First-principles data

magnesium and molybdenum co-doped HfO₂, antipolar orthorhombic phase (Pbca), at 3.12% and 3.12% of cation sites, respectively, zero pressure, one Hf₃₀MgMoO₆₄ SQS / r2SCAN (remark: not checked against measurements) / relative energy with respect to the ferroelectric Pca2_1 phase -14.8 meV per formula unit
Hf₀.₅Zr₀.₅O₂ with the monoclinic P21/c structure and dual cation substitution by Mg (6.25%) and W (6.25%), zero pressure, one Hf₁₄Zr₁₄Mg₂W₂O₆₄ SQS / HSE06 on r²SCAN+rVV10 geometries (remark: not checked against measurements) / relative energy with respect to the ferroelectric Pca2_1 phase -58.8 meV per formula unit